Computed values

LaCo2As2 in I4/mmm, (101) surface, 7.5 Å film; WC (remark: doubtful: it includes the strain energy of another functional's geometry); surface energy: 1.26 J/m2
AlCoMn$_2$ in F-43m, Re$_{\mathrm{Co}}$, 1 in every 8 substituted; r2SCAN (remark: doubtful); substitution energy: 0.42 eV
In3GaAl2Sb6 in P2, neutral In vacancy (site 1 of 2), 24-atom cell, from the pure elements; PBEsol; formation energy: 2.25 eV
MgPbSSe in P-6m2, (11-20) surface, 8.0 Å film; PBEsol; calculated band gap: 1.62 eV
AlCNb$_2$ MAX phase in P6$_3$/mmc, Fe$_{\mathrm{Al}}$, 12.5% Fe-doped; r2SCAN (remark: doubtful); net spin moment of the cell: 3.466 μB
La$_3$Ru in Pnma, Co$_{\mathrm{Ru}}$, 1 in every 8 substituted; PBEsol; density of states within about 0.4 eV of the Fermi level: 1.151 states/eV per atom
Pt$_4$Rh$_3$Ru$_2$ in C2/m, (100) surface plane, slab thickness = 5.5 Å; HSEsol; calculated band gap: 0.00 eV
Sr2Zn3O5, (010) film, about 8 Å thick (on the ordered crystal's own axes), with Mg for the outermost Zn; sX-LDA; calculated band gap: 3.13 eV
TiNb5Al2C4 in P3m1, Zr substituting for Nb (site 2 of 5), 1 in 20; vdW-DF-cx; density of states within about 0.4 eV of the Fermi level: 0.336 states/eV per atom
C$_3$Nb$_4$TaV in P3m1, B$_{\mathrm{C}}$ (next to 3 Nb and 3 V), 1 in every 12 substituted; HSE03; density of states within about 0.4 eV of the Fermi level: 0.332 states/eV per atom
LuVO3 in Pnma, (100) surface, 5.5 Å film; HSEsol; magnetic moment: 0.40 μB/atom
Ba$_3$Nb$_2$O$_9$Sn in P-3m1; SevenNet-0 (machine-learned potential); volume: 14.6 Å³/atom
AsCa$_2$NZn in P2$_1$/m, (010) surface plane, slab thickness = 5.7 Å; N12; electron affinity: 2.61 eV
Cu$_2$Mg in P6$_3$/mmc, (10-10) surface plane, slab thickness = 12.8 Å; HSE06; density of states within about 0.2 eV of the Fermi level: 0.283 states/eV per atom
ZrMoN2 in P31m, (10-10) surface, 6.0 Å film; HISS (remark: doubtful: it includes the strain energy of another functional's geometry); surface energy: 3.31 J/m2
MgNd2Ni2 in P4/mbm; r2SCAN; formation energy: -0.25 eV/atom